First-principles data

We ran DFT (PBEsol) on the band of the bend of OH bonded to two Al (the 2nd highest in wavenumber of 3 such; 2 modes per cell) at the reacting site before the step O-H* + Si(nPr)Cl3 → O-Si(nPr)Cl2* + HCl on hydroxyl-terminated α-Al2O3(0001) (15.3 μ-OH/nm²) (1.4 nm² surface cell) (remark: not checked against measurements; less sure, as it couples to atoms that were held; rough, from few k-points) and found that its IR intensity per cell summed over both in-plane directions is 320 km/mol.
When the band of the in-plane vibration of H bonded to three Rh (the higher in wavenumber of 2 such; one mode per cell) at the reacting site before the step NMe2* + H* → HNMe2 (earlier: HNMe2 dissociates at a bond to H) on bare Rh(111) (1.0 nm² cell) is calculated with r2SCAN+rVV10 (remark: not checked against measurements), the infrared band strength per cell for out-of-plane polarisation is 0.1 km/mol.